Calculated properties

Calculations on monoclinic TaMoPd10 [C2/m] with PBEsol yield a bulk modulus of 219 GPa.

With PBEsol, we obtain for rhombohedral BaAgAl2 [R-3m] a bulk modulus of 46 GPa.

With PET-MAD-S 1.6 (machine-learned potential), we obtain for cubic Mo6RuAl [Pm-3] a bulk modulus of 213 GPa.

With PBEsol, we obtain for B2 CoGa [Pm-3m] (at 9 GPa) a bulk modulus of 243 GPa.

Calculations on tetragonal HfPd6Zn [P4/mmm] with PBEsol yield a bulk modulus of 190 GPa.

Calculations on tetragonal Nb4Mo [I4/m] with PBEsol yield a bulk modulus of 198 GPa.

With PET-MAD-S 1.6 (machine-learned potential), we obtain for hexagonal Ti4C2AsSe [P-6m2] a bulk modulus of 148 GPa.

With LDA, we obtain for Cd4Br3Cl5 [Pm] a bulk modulus of 36 GPa.

With PET-MAD-S 1.6 (machine-learned potential), we obtain for tetragonal Hf2MoCu [P4/mmm] a bulk modulus of 125 GPa.

Calculations on tetragonal ScCuOTe [P4/nmm] with r²SCAN yield a bulk modulus of 89 GPa.

With PBEsol, we obtain for orthorhombic Ti3Ni3In2Ga [Amm2] a bulk modulus of 143 GPa.

With PET-OMat-S (machine-learned potential), we obtain for cubic ordered Hf0.5Ti0.5Ni2 [F-43m] a bulk modulus of 180 GPa.

With MACE-MPA-0 (machine-learned potential), we obtain for tetragonal TiRhCu [I4mm] (remark: doubtful: the cell is unstable against strain in DFT) a bulk modulus of 163 GPa.

Calculations on hcp In [P6_3/mmc] with PBEsol yield a bulk modulus of 43 GPa. Measurements on In (I4/mmm) find a bulk modulus of 41.1 GPa (300 K).

Calculations on trigonal Au2AgGa2 [P-3m1] with AM05 yield a bulk modulus of 101 GPa.

With PBEsol, we obtain for trigonal Al3NPAs [P3m1] a bulk modulus of 95 GPa.

Calculations on rhombohedral BSiPN4 [R3] with MACE-MPA-0 (machine-learned potential) yield a bulk modulus of 159 GPa.

Calculations on cubic HfFeIrGa [F-43m] with MACE-MPA-0 (machine-learned potential) yield a bulk modulus of 184 GPa.

Calculations on monoclinic ordered Mg0.25Hg0.75Se0.25Te0.75 [Cm] with MACE-MPA-0+D3(BJ) (machine-learned potential) yield a bulk modulus of 40 GPa.

With PET-MAD-S 1.6 (machine-learned potential), we obtain for cubic LaAu5 [F-43m] a bulk modulus of 111 GPa.

With PBEsol, we obtain for Ga2SbSe [P4/mmm] a bulk modulus of 67 GPa.

With PET-MAD-S 1.6 (machine-learned potential), we obtain for orthorhombic ordered ScZn0.25Cd0.75Sn [Imm2] a bulk modulus of 73 GPa.

Calculations on rhombohedral ordered Ba0.75Ca0.25Si2 [R32] with HISS yield a bulk modulus of 63 GPa.

Calculations on monoclinic Ga3NSbAs [Cc] with r²SCAN yield a bulk modulus of 81 GPa.

Calculations on tetragonal Hf5Cr [P4/mmm] with PET-OMat-S (machine-learned potential) yield a bulk modulus of 96 GPa.

With MACE-MPA-0 (machine-learned potential), we obtain for MgAlAsO [Pca21] a bulk modulus of 74 GPa.

With MACE-MPA-0 (machine-learned potential), we obtain for tetragonal RuNi4Al5 [P4/mmm] a bulk modulus of 173 GPa.

With HSE06, we obtain for orthorhombic ScTa5 [Cmmm] a bulk modulus of 161 GPa.

Calculations on monoclinic ordered La3Tl2Al0.5Ga0.5 [C2/m] with PBEsol (remark: doubtful: it relaxed to a cell whose proportions differ from the given one's by over 8%) yield a bulk modulus of 55 GPa.

With PET-MAD-S 1.6 (machine-learned potential), we obtain for Ba2CN2F2 [P-3m1] a bulk modulus of 55 GPa.

Calculations on monoclinic Ba2LaZrO6 [C2/m] with PBEsol yield a bulk modulus of 110 GPa.

With PET-OMAD-S+D3(BJ) (machine-learned potential), we obtain for monoclinic Cu2HgCl2Br2 [C2] a bulk modulus of 25 GPa.